First-principles data

When the band of the scissor of NH2 bonded to two Si (one mode per cell) at the reacting site before the step N-MoCl4* + NH3 → N-MoCl3(NH2)* + HCl (earlier: MoCl5 binds at N-H and loses Cl as HCl; one surface proton had also moved) on β-Si3N4(0001) with 6.0 NH2 and 6.0 NH per nm² (1.5 nm² cell) is calculated with DFT-PBEsol (remark: such values missed their lab check in r2SCAN+rVV10), the harmonic vibrational frequency is 1531 1/cm.
When a Zn atom (bonded to 3 O; to 4 O without the defect; 2.75 Å from the defect) at an O vacancy (charge +2; the missing O was bonded to 4 Zn; nearest metals Zn at 2.3 Å, Zn at 2.7 Å, Zn at 2.8 Å, Zn at 3.4 Å and Zn at 3.7 Å) in non-crystalline Ga-Zn oxide of metal composition Ga:Zn = 1:5 is calculated with HSE06 on r2SCAN geometries (remark: such values missed their lab check; a learned potential made the glass), the nuclear quadrupole coupling constant C_Q of ⁶⁷Zn is 56.0 MHz.
When interstitial H in AlSb (F-43m) (charge -1, no free-carrier scattering, 1e20 defects/cm³) is calculated with r2SCAN + T-matrix and Boltzmann transport (remark: this method missed its lab check on dopants that give free carriers; the defect's scattering is probably a little low), the relative reduction in κ_ph (300 K) is 56 % and the 300 K thermal resistivity rise due to defects is 21 m K/kW.
When an isolated slab with 6 metal-atom layers built from bulk P21/c ZrO2 in the (001) orientation (with 1 H2O taken up on each face per 27 Å² cell) is calculated with PBEsol on r2SCAN+rVV10 geometries (remark: the same calculation in r2SCAN+rVV10 missed its lab check), the E_surf (mean of both faces, relative to the crystal and free H2O at 0 K) is 0.4 J m-2 and the adsorption energy per H2O relative to the bare film (negative if favorable) is -1.958 eV.
When the aqueous cleavage of the Si-O bond of Si(OH)3-OH by NH2OH (by its O) (3 further explicit waters, etchant at 1 mol/L, associative path) is calculated with DLPNO-CCSD(T)/CBS//B3LYP-D4 plus ωB97M-V/SMD solvation (remark: this method missed its lab check; the change with temperature is unreliable), the base-10 logarithm of the per-bond Eyring rate in s⁻¹ at 80 °C and an etchant concentration of 1 mol L⁻¹ is -0.4.
When the removal of one surface atom as AlCl3(g) on Al2O3 (amorphous, initially bare) after HCl adsorption to a surface coverage of 5.4 per square nanometer (1.11 nm² cell) is calculated with HSE06//r2SCAN+rVV10 (remark: not checked against measurements; a rebuilt layer, which a real surface needn't reach; an upper bound; one patch of a glass that a learned potential made), the energy of removal at the most favourable site found, using surface ligands where any are needed is 2.25 eV.
We ran LAK on r2SCAN geometries on an O atom (bonded to 1 In and 2 Ga; 2.99 Å from the defect) at an O vacancy (charge 0; the missing O was bonded to 1 In and 2 Ga; nearest metals Ga at 1.6 Å, In at 1.7 Å, Ga at 2.5 Å, Zn at 3.0 Å and Ga at 3.5 Å) in amorphous InGaZnO4 of low density (5.53 g/cm³) (remark: such values missed their lab check; a learned potential made the glass) and found that its ¹⁷O NMR quadrupolar coupling parameter C_Q is 3.48 MHz.
We ran DFT-r2SCAN on an O vacancy with added H near the interface of amorphous Al2O3 on β-Ga2O3(-201) (1.1 Å into the β-Ga2O3 from interface 1) (remark: one site in one model; the passivant doesn't stay bonded at the defect; its depth differs with its charge; not checked against measurements) and found that its binding energy (positive if bound) relative to a free H atom (Fermi level at the VBM of β-Ga2O3) is 4.59 eV.
We ran r2SCAN+rVV10 on an Mo(110) substrate with a pseudomorphic Co coating and found that its lower principal misfit strain (positive if stretched) (against its own hcp (0001)) is 4.2 %, its higher principal misfit strain (positive if stretched) (against its own hcp (0001)) is 27.6 % and its ε_xx = ε_yy relative to bcc (110) at equal atomic volume (positive = tension) is 13.8 %.
We ran rev-vdW-DF2 on an adlayer of ScCp on Al/Sc-terminated Al3Sc(111) (2.03 nm² cell) (remark: not checked against measurements) and found that its E_f per adsorbate at 3.4 nm⁻² (average, referenced to Sc(s), CH4(g) and H2(g)) is 3.58 eV, its E_f per adsorbate at 3.9 nm⁻² (average, referenced to Sc(s), CH4(g) and H2(g)) is 3.66 eV and its E_f per adsorbate at 4.4 nm⁻² (average, referenced to Sc(s), CH4(g) and H2(g)) is 3.74 eV.
We ran transition-state theory on rev-vdW-DF2//r2SCAN+rVV10 on the reaction GaCl3(g) + H* → GaCl2* + HCl(g) (exchange with a surface group; the two bonds swap partners) at a surface Si atom on Si(110)-H surface (1.25 nm² cell) (remark: not checked against measurements; a higher saddle may lie on the way; other bonds change too) and found that its log10(rate/s⁻¹) per free site from the gas at 1 Torr, 400 °C is -4.3, its log10(rate/s⁻¹) per free site from the gas at 1 Torr, 600 °C is -2.8, its log10(rate/s⁻¹) per free site from the gas at 1 Torr, 800 °C is -1.8, its log10(rate/s⁻¹) per free site from the gas at 1 Torr, 1000 °C is -1.0, its log10(k/s⁻¹) from the adsorbed state at 400 °C is 3.3 and its log10(k/s⁻¹) from the adsorbed state at 600 °C is 5.6.
We ran HSE06-D3(BJ)//r2SCAN+rVV10 with a ωB97M-V cluster correction on the etch step (*O)3SiF + HCl(g) → (*O)2SiClF + *OH (HCl breaking the Si-O back bond) on amorphous SiO2 surface with 1.4 free OH/nm² (at the Si that starts bonded to F at 1.58, O at 1.63, O at 1.63 and O at 1.65 Å, whose 1.65 Å bond breaks, 1.45 nm² cell) (remark: r2SCAN+rVV10 missed its lab check on barriers; one patch of a glass that a learned potential made; one site of one small amorphous model; other bonds change too; the surface is metastable, as it has a lower form) and found that its activation energy from the adsorbed state is 1.43 eV, its TS energy relative to isolated reactants is 1.04 eV, its E_a (reverse) is 2.28 eV and its overall reaction barrier, taken as the greatest climb from any state to one after it is 1.43 eV.
We ran rev-vdW-DF2 on the reaction Ru(cod)(CO)3* → Ru(CO)3* + cod* on Ru(0001) (cod: 1,5-cyclooctadiene) and found that its d(Ru–C) at the transition state for the bond being cleaved is 3.17 Å, its magnitude of the imaginary frequency at the transition state in the rigid-slab approximation is 35 1/cm, its net adsorbate charge at the transition state from Bader analysis is -1.41 e and its ΔE_ZPE‡ for the forward reaction is -0.14 eV.
When the reaction RhCl(PF3)2(g) + 1/2 H2O(g) → Rh(s) + 2 PF3(g) + 1/4 O2(g) + HCl(g) is calculated with ωB97M-V with measured sublimation enthalpies (remark: this method missed its lab check), the ΔH_rxn(298 K) is 0.59 eV.
We ran PBE0-D3(BJ) on the gas-phase reaction InH2(CF3) → InH + CHF3 (remark: not checked against measurements) and found that its Δ‡H at 298 K (one step) is 208.8 kJ mol⁻¹ and its molar entropy of activation for one step at 298 K and 1 bar is 5 J/(mol K).
When self-adsorbed atomic Mo on Mo(111) (1.2 nm² cell) is calculated with rev-vdW-DF2 (remark: a forced packing, past saturation), the Φ at 18.3 adsorbates per nm² is 4.33 eV and the average Bader charge per adsorbate at a coverage of 18.3 nm⁻² is -0.02 e.
We ran PBEsol on r2SCAN geometries on an extra Mo atom in amorphous TiO2 (charge +6, Fermi level at mid-gap, mean over cells' lowest sites) (remark: not checked against measurements; a learned potential made the glass) and found that its incorporation energy with respect to bulk Mo is -4.65 eV and its dissolution energy with respect to a free Mo atom is -11.77 eV.
When β′-MoO3 (P21/c) is calculated with optB88-vdW//rev-vdW-DF2 (remark: not checked against measurements), the Δ_fH at T = 298 K, harmonic, referenced to Mo(s) + O2(g) at p(O2) = 1 bar is -2.124 eV/atom.
When gaseous SiMe3(NHtBu) (name: (tert-butylamino)trimethylsilane) is calculated with ωB97M-V without VV10//ωB97X-D3(BJ), the permanent electric dipole moment is 0.58 D.
When AsO⁺ formation from gas-phase AsOBr (e⁻ + AsOBr → AsO⁺ + Br + 2e⁻) is calculated with PBE0-D3(BJ)//ωB97X-D3(BJ) (remark: not checked against measurements), the thermochemical threshold at 0 K is 11.43 eV.
We ran PBEsol on HSE06 geometries on the F–H complex (F_{i}–H_{i}) in bixbyite indium oxide (charge +1, spin 1/2, about C1 symmetry, nucleus: In with 6 O at 2.08 to 2.27 Å, 2.27 Å from the atom with the most spin) (remark: the defect's images may have set the spin's place; the isotropic part lacks core polarization) and found that its A_iso(¹¹⁵In) is -90.8 MHz and its axial hyperfine parameter b for indium-115 (with A∥ = a + 2b) is -1.62 MHz.
We ran RPBE//r2SCAN+rVV10 on the reaction O-H* + SiH2Cl2 → O-SiH2Cl* + HCl (first ligand exchange) on OH-covered wurtzite ZnO(0001) with 5.6 bridging OH groups per nm² (1.08 nm² cell) (remark: not checked against measurements; other bonds change too; the polar slab has an unscreened field) and found that its reaction energy with both reactants and products at infinite separation is -0.01 eV.
When an O atom (neighbours Zn at 1.86 Å (which has 3 O), Zn at 1.93 Å (4 O), Zn at 1.94 Å (4 O); 3.38 Å from the defect) at an O vacancy holding one H (charge -1; as H on metal; the missing O was bonded to 2 In and 1 Zn; nearest metals Ga at 1.1 Å, Zn at 1.8 Å, Zn at 2.0 Å, In at 3.3 Å and Zn at 3.4 Å) in amorphous mixed oxide of indium, gallium and zinc in the atomic proportions 3:1:1 is calculated with HSE06 ΔSCF on r2SCAN geometries (remark: not checked against measurements; a learned potential made the glass; it may ionize in a larger cell; metals trap two of the electrons, and in HSE06 such forms are almost never as stable as charge +1; without the cell's charged background, about 0.2 eV higher per unit of positive charge), the O 1s core-level binding energy shift relative to the O average in the defect-free film is -0.62 eV.
We ran scalar-relativistic r2SCAN on an isolated pair of neutral Tc and In atoms (lowest electronic state found, spin-unrestricted) (remark: spin-contaminated, so the true ground state's may differ) and found that its difference between the numbers of majority- and minority-spin electrons at 2.2 Å is 4 and its difference between the numbers of majority- and minority-spin electrons at 2.4 Å is 4.
When a Ru interstitial defect in wurtzite gallium nitride (net spin 1 μB at charge +1 and 0 μB at charge 0, in a metastable form at charge +1) is calculated with DD-r2SCAN + one-dimensional multiphonon theory with HSE06 coupling (remark: one charge is never the lowest (negative U); the spin is unsure; other routes probably dominate; such values missed their lab check badly, and real capture can be far faster), the electron capture cross section by direct multiphonon emission at room temperature for the defect in charge state +1 is 5.5e-16 cm².
We ran RPBE//PBE0-D3(BJ) on the gas-phase reaction TaI5 → TaI4 + I (remark: not checked against measurements) and found that its Δ_rH(298 K) is 163.0 kJ mol⁻¹.
When an isolated pair of neutral Mg and Sc atoms (lowest electronic state found, relative to the separate atoms) is calculated with scalar-relativistic ωB97M-V (remark: not checked against measurements), the E_int at R = 0.15 Å is 9025.4 eV, the E_int at R = 0.2 Å is 5182.8 eV, the E_int at R = 0.25 Å is 3250.5 eV, the E_int at R = 0.3 Å is 2201.1 eV, the E_int at R = 0.35 Å is 1580.2 eV and the E_int at R = 0.4 Å is 1134.5 eV.
When the P–Fe pair (neutral atoms, isolated) (lowest electronic state found, classical scattering by the repulsive part of the potential, by centre-of-mass energy) is calculated with scalar-relativistic PBE0 (remark: not checked against measurements), the momentum transfer cross-section σ_mt at a collision energy of 100 eV is 2.89 Å², the momentum transfer cross-section σ_mt at a collision energy of 300 eV is 1.76 Å², the momentum transfer cross-section σ_mt at a collision energy of 1000 eV is 0.874 Å² and the momentum transfer cross-section σ_mt at a collision energy of 3000 eV is 0.402 Å².
When Ru on Ni's site at the antiphase boundary on (112) in NiAl (Pm-3m) (with a shift of 1/2[11-1]) is calculated with DFT-r2SCAN, the ruthenium Bader net charge at the nearest site to the fault plane is -3.01 e, the distance between ruthenium and its closest atom, for Ru on the site nearest the fault plane is 2.511 Å, the Bader charge of Ru far from the fault is -3.13 e, the d_NN(Ru) far from the fault is 2.515 Å and the relaxation volume at a bulk-like site far from the fault plane is 3.6 Å3.
When the aqueous cleavage of the Hf-O bond of Hf(OH)3-OAl(OH)2(H2O) (a cluster model of doped or mixed HfO2) by HCl (3 further explicit waters, etchant at 1 mol/L, its parts already together, a path on which the metal first binds the new group) is calculated with PBE0-D3(BJ)/SMD//B3LYP-D4 (remark: this method missed its lab check; the change with temperature is unreliable; the metal has fewer neighbors than in many solids, so may react far more easily than its film; the metal may hold too few waters; ωB97M-V's barriers on metals are below measured ones; forms with a further bridge, which can be much lower, were left out), the log10 of the Eyring rate constant per bond (s⁻¹) at 80 °C and 1 M preassociated etchant is 4.0.
We ran PBE0-D3(BJ)//ωB97X-D3(BJ) on the gas-phase dissociation SnMe3(O2CH) → SnMe3 + O2CH (remark: not checked against measurements) and found that its dissociation energy at 0 K is 4.07 eV.
We ran HSE06 on r2SCAN geometries on an O atom (bonded to 1 In and 2 Ga; 3.50 Å from the defect) at an O vacancy (charge 0; the missing O was bonded to 2 In and 1 Ga; nearest metals In at 1.7 Å, In at 1.9 Å, Ga at 2.3 Å, In at 3.3 Å and In at 3.7 Å) in amorphous mixed oxide of indium, gallium and zinc in the atomic proportions 3:1:2 (remark: such values missed their lab check; a learned potential made the glass; it may ionize in a larger cell) and found that its ¹⁷O NMR quadrupolar coupling parameter C_Q is 5.26 MHz.